DFT results

Calculations on an isolated pair of neutral Ge and Tl atoms (lowest electronic state found, relative to the separate atoms) with scalar-relativistic CCSD(T) (remark: not checked against measurements; lacks spin-orbit coupling, which matters here) yield an interatomic potential at 1.1 Å of 136.4 eV, an interatomic potential at 1.2 Å of 85.99 eV, an interatomic potential at 1.3 Å of 54.69 eV, an interatomic potential at 1.4 Å of 34.94 eV, an interatomic potential at 1.5 Å of 22.26 eV and an interatomic potential at 1.6 Å of 14.03 eV.

Calculations on the reaction Mo(CO)5* + H2 → Mo(CO)4(H2)* + CO on hydroxylated monoclinic ZrO2(-111), with 4.5 bridging OH per nm², carrying the product of Mo(CO)6 → Mo(CO)5* + CO (1.33 nm² cell) with ωB97M-V//r2SCAN+rVV10 (remark: not checked against measurements; the ligand could probably leave far faster unaided) yield an activation energy Ea referenced to the adsorbed state of 1.06 eV and a saddle-point energy relative to the isolated reactants of 0.83 eV.

With HSE06//r2SCAN+rVV10, we obtain for initially bare C-type (bixbyite) In2O3(111) after 2-for-1 substitution of F for O at 0.6 O sites per square nanometer (1.78 nm² cell) a VBM position of the slab on the absolute vacuum scale of -7.33 eV and a conduction band minimum of the slab relative to vacuum of -4.94 eV.

With r2SCAN+rVV10, we obtain for the HBr/wz-ZnO(10-10) adsorption system (8.9 molecules nm⁻², initially bare surface) (1.34 nm² cell) (remark: a rebuilt layer, which a real surface needn't reach) an E_VBM − E_vac for the upper half of the slab of -7.56 eV and a lowest unoccupied state in the upper half of the slab, referenced to the vacuum level of -5.87 eV.

Calculations on the adsorbed product of the step O-AlMe2* + H2O → O-AlMe(OH)* + CH4 (earlier: AlMe3 monomer binds at O-H and loses Me as CH4) on hydroxyl-terminated α-Al2O3(0001) at a bridging OH coverage of 15.3 nm⁻² (coverage 0.73 per nm²) with r2SCAN on r2SCAN+rVV10 geometries (remark: the product may have lower forms) yield an adsorbate-induced vacuum level shift relative to the adsorbate-free surface of 0.59 eV.

Calculations on the close-packed B-type step (triangular microfacet) on the (111) surface of CoSi2 (fluorite structure, unreconstructed, terrace ending in a whole Si-Co-Si layer, one layer high, from the vicinal (221) surface with terraces 10.8 Å wide, lowest-energy edge termination in PBEsol at midway chemical potentials, whose least coordinated atom is Co with 6 neighbours, stoichiometric, mean over the Co atoms with 7 neighbours within 2.76 Å) with DFT (PBEsol) yield a displacement Δz from the ideal bulk site along the outward normal of the vicinal surface of 0.03 Å, a mean bond-length relaxation (d − d_bulk)/d_bulk of -0.6 % and a centroid of the occupied d-projected DOS with respect to EF of -2.17 eV.

Calculations on SiH2Cl(ads) → SiHCl(ads) + H(ads) on tetragonal MoSi2(110) (Mo/Si termination) with rev-vdW-DF2 yield a breaking Si-H bond distance at the TS of 2.83 Å, a magnitude of the imaginary frequency at the transition state in the rigid-slab approximation of 10 1/cm, a q_ads(TS), net Bader charge of -0.56 e and a ΔE_ZPE‡ for the forward reaction of -0.07 eV.

Calculations on a Zn atom (neighbours O at 1.95, 1.98, 2.01 and 2.06 Å; H at 1.88 Å; nearest metal Zn at 2.87 Å; 1.88 Å from the defect) at interstitial H (charge 0; as H on metal; nearest metals Zn at 1.8 Å, Zn at 1.9 Å, Zn at 2.6 Å, Ga at 2.6 Å and Zn at 3.0 Å) in amorphous phase of In-Ga-Zn-O with 2:1:3 cation stoichiometry with HSE06 on r2SCAN geometries (remark: a learned potential made the glass; the structure isn't a minimum in HSE06; the isotropic part lacks core polarization; this form is never the stable one in HSE06) yield an a_iso(⁶⁷Zn) of -34.6 MHz, a smallest-magnitude principal value of the ⁶⁷Zn hyperfine tensor of -23.1 MHz, an intermediate-magnitude principal value of the ⁶⁷Zn hyperfine tensor of -37.4 MHz and a zinc-67 principal hyperfine parameter A of largest magnitude of -43.2 MHz.

Calculations on a Ga atom (bonded to 4 O; 3.85 Å from the defect) at an O vacancy holding one H (charge +1; as H on metal; the missing O was bonded to 1 In and 2 Ga; nearest metals Ga at 1.8 Å, In at 2.1 Å, Ga at 2.8 Å, Ga at 3.2 Å and Ga at 3.2 Å) in amorphous phase of In-Ga-Zn-O with 1:3:2 cation stoichiometry with HSE06 on r2SCAN geometries (remark: such values missed their lab check; a learned potential made the glass) yield a ⁷¹Ga quadrupolar coupling constant C_Q of 19.1 MHz.

With LC-ωPBE-D3(BJ)/SMD//B3LYP-D4, we obtain for Si-Si cleavage by OH⁻(aq) in SiGe modeled as the SiH2(OH)-Si(SiH3)2GeH3 cluster (3 further explicit waters, etchant at 1 mol/L, associative path) (remark: this method missed its lab check) a relative free energy of the product complex (PC) at 25 °C, with the sum of the isolated reactants set to zero of -79.0 kJ/mol.

With a collision-limit estimate on r2SCAN-D4//PBE0-D3(BJ) with Lindemann falloff, we obtain for the gas-phase reaction CH3CHCH2 → CH2CHCH2 + H (remark: not checked against measurements) a common logarithm of an upper bound to k in s⁻¹ at 300 °C, N2 bath gas at 100 Pa of -14.5.

Calculations on a (111)-cut slab of cubic HfO2 (P-43m) with 5 cationic layers and vacuum on both sides (bare, held to its symmetry) with r2SCAN+rVV10 (remark: not checked against measurements; keeps its phase only while its symmetry is held; the k-mesh can miss a band edge) yield an ionisation energy I measured to the upper of the slab's two vacuum levels of 7.08 eV, an ionization energy of the surface with the lower vacuum level of 7.03 eV, a χ (face with higher E_vac) of 2.65 eV, an electron affinity Eea of the termination with the lower vacuum energy of 2.60 eV and a computed energy band gap (counting any surface states) of 4.4 eV.